MACE-MPA-0 (machine-learned potential) gives chalcopyrite CuGaTe2 (space group I-42d) (+1.5% uniaxial strain along [001], other dimensions held) a lowest optical phonon at the zone centre (negative if imaginary) of 61.57 cm⁻¹. optB88-vdW predicts that orthorhombic Mo$_5$Nb (space group Cmmm, orthorhombic) has a density of states within about 0.2 eV of the Fermi level of 0.549 states/eV per atom. PBEsol gives rhombohedral SnZnPb$_3$Te$_5$ (space group R3m, rhombohedral) (remark: without LO-TO splitting) a highest zone-center phonon frequency of 134 cm⁻¹. PBEsol on HSE06 bands+SOC gives ZnTiN2 (space group I-42d) (+3% biaxial strain in the (001) plane) an electron mobility at 300 K (mean over directions) of 127.9 cm²/(V s), an electron mobility at 300 K (in the strained plane, on average) of 138.0 cm²/(V s), an electron mobility at 300 K (normal to the strained plane) of 107.8 cm²/(V s), a hole mobility at 300 K (mean over directions) of 14.56 cm²/(V s), a hole mobility at 300 K (in the strained plane, on average) of 16.63 cm²/(V s) and a hole mobility at 300 K (normal to the strained plane) of 10.43 cm²/(V s). HSEsol+SOC gives NaLuRuH6 (space group F-43m) a computed smallest direct gap of 3.934 eV. v2-sregTM gives cubic PtMgTe (space group F$\bar{4}$3m, cubic) a density of states within about 0.2 eV of the Fermi level of 0.158 states/eV per atom and a mean Fermi velocity of 6.117 10⁵ m/s. OFR2 gives Cs2CdH4 (space group I4/mmm) a mean electron effective mass of 0.36 electron masses. PBEsol predicts that trigonal Sr$_2$CaSb$_2$ (space group P$\bar{3}$m1, trigonal) (remark: doubtful) has a mean electronic relative permittivity of 10.24 and a long-wavelength refractive index (mean over directions) of 3.199.